[DFT-HSE06] Mg3Zn2In in P4/mmm, no. 123: computed band gap = 0.00 eV